We ran MACE-MPA-0 (machine-learned potential) on Pb2LaPO6 [Fm-3m] (remark: doubtful: the cell is unstable against strain in DFT) and found that its c11 is 212.6 GPa, its c12 is 93.80 GPa and its c44 is -66.99 GPa.

We ran DFT (PBE) on ordered ZnSi0.5Ge0.5As2 [I-4, tetragonal] and found that its electron effective mass m* is 0.03 m_0.

We ran rSCAN on LiFeP [P4/nmm] and found that its DOS within ~0.4 eV of EF is 0.536 states/eV per atom.

When Hf2GaAl [Cmmm] is calculated with DFT (PBEsol), the DOS within ~0.4 eV of EF is 0.699 states/eV per atom.

We ran r2SCAN meta-GGA on the (010) ordered Cd0.5Zn0.5O surface [Pmn21, orthorhombic] (6.1 Å thin film) and found that its surface energy γ is 2.29 J/m².

When a neutral C interstitial in silicon carbide (SiC) [Imm2, orthorhombic] (-3% biaxial (110) strain, 32-atom supercell, C-rich conditions) is calculated with RPBE (remark: doubtful: it includes the strain energy of another functional's geometry), the formation enthalpy is 7.56 eV.

We ran DFT (PBEsol) on Y3LuAl2O9 [P31m, trigonal] and found that its electron effective mass m* is 0.41 m_0.

When the (110) rock-salt strontium sulphide surface (12.8 Å thin film) is calculated with DFT (PBE), the EA is 1.94 eV.

We ran DFT (PBEsol) on a neutral O vacancy (site 1 of 5) in ordered KTa0.5Nb0.5O3 [Pm, monoclinic] (30 atoms per supercell) (remark: doubtful) and found that its total spin magnetic moment of the cell is 0.499 Bohr magnetons and its highest spin magnetic moment among all atomic sites is 0.124 Bohr magnetons.

We ran DFT (PBEsol) on the (110) Fe2CoNiB2 surface [Fmm2, orthorhombic] (7.1 Å thin film) and found that its DOS within ~0.2 eV of EF is 0.825 states/eV per atom, its spin polarization near the Fermi level is -40.82 % and its highest spin magnetic moment among all atomic sites is 2.535 Bohr magnetons.

We ran PET-OMat-S (machine-learned potential) on a neutral Co-on-Sb antisite in CoSb3 [Im-3] (32-atom cell, Co-rich) and found that its formation enthalpy is 2.47 eV.

We ran PET-MAD-S 1.6 (machine-learned potential) on the (010) Ta2W2Mo surface [Fmm2, orthorhombic] (9.1 Å thin film) and found that its surface energy γ is 2.99 J/m².